Calculated properties

## TaP2 [C2/m]
GGA-PBEsol results
mean distance from the P site to its first shell of neighbours: 2.582 Å